Simulation summary

r2SCAN+rVV10 gives NiVAs [Pnma] an elastic shear modulus of 80 GPa and an E of 205 GPa. DFT (r2SCAN) predicts that Co₉Ge₄B₂ [I4̄2m] has an elastic shear modulus of 94 GPa and an E of 244 GPa. r2SCAN+rVV10 predicts that RhBiSe [P2₁3] has an elastic shear modulus of 64 GPa and an E of 163 GPa. DFT (r2SCAN) predicts that Nb₂Zr₂C₃N [R3̄m] has an elastic shear modulus of 191 GPa and an E of 465 GPa. DFT (r2SCAN) predicts that BiCaO₃ [R3] has an elastic shear modulus of 47 GPa and an E of 124 GPa. r2SCAN+D4 predicts that BiLaO₂I₂ [Pmma] has an elastic shear modulus of 20 GPa and an E of 49 GPa. DFT-LDA predicts that NdPrSb₄ [C2/m] has an elastic shear modulus of 32 GPa and an E of 82 GPa. DFT (r2SCAN) predicts that ZrN [P6₃/mmc] has an elastic shear modulus of 175 GPa and an E of 427 GPa. In the lab, ZrN (cubic rocksalt, Fm-3m) shows a shear modulus of 157 GPa. In the lab, ZrN (fcc, Fm-3m) shows a Young's modulus of 510 GPa. DFT (r2SCAN) predicts that Mn2TiS4 [Cm] has an elastic shear modulus of 32 GPa and an E of 82 GPa. DFT (r2SCAN) predicts that Ga₂K₂Sb₂O₇ [P3̄] has an elastic shear modulus of 20 GPa and an E of 53 GPa. DFT (r2SCAN) predicts that LiTiPd6 [P4/mmm] has an elastic shear modulus of 56 GPa and an E of 150 GPa. DFT (r2SCAN) predicts that laihunite (Fe₃Si₂O₈) has an elastic shear modulus of 67 GPa and an E of 172 GPa. DFT (r2SCAN) predicts that Ga₄Co₅Fe [P4/mmm] has an elastic shear modulus of 96 GPa and an E of 247 GPa. DFT (r2SCAN) gives IrCo₃ [Pm3̄m] an elastic shear modulus of 107 GPa and an E of 278 GPa. DFT (r2SCAN) predicts that Ga₅Ru₆Ge [P3̄m1] has an elastic shear modulus of 99 GPa and an E of 259 GPa. r2SCAN+U gives CdCuSrF₇ [P2₁/c] an elastic shear modulus of 21 GPa and an E of 58 GPa. DFT (r2SCAN) predicts that Cu2ZnSiSe2S2 [P1] has an elastic shear modulus of 35 GPa and an E of 91 GPa. DFT (r2SCAN) predicts that Cd₄OS₃ [Pmn2₁] has an elastic shear modulus of 17 GPa and an E of 46 GPa. DFT (r2SCAN) predicts that Ni₂Sc₇Te₂ [Imm2] has an elastic shear modulus of 39 GPa and an E of 101 GPa. DFT (r2SCAN) predicts that RbKP3 [Fmmm] has an elastic shear modulus of 10 GPa and an E of 24 GPa. r2SCAN+rVV10 gives In₂TeSe [R3m] an elastic shear modulus of 14 GPa and an E of 35 GPa. DFT (r2SCAN) predicts that Zn₂CaSb₂ [P3̄m1] has an elastic shear modulus of 20 GPa and an E of 53 GPa. DFT (r2SCAN) predicts that SnIn₂MgO₆ [R3] has an elastic shear modulus of 77 GPa and an E of 199 GPa. DFT (r2SCAN) gives CuKS [Pnma] an elastic shear modulus of 5 GPa and an E of 14 GPa.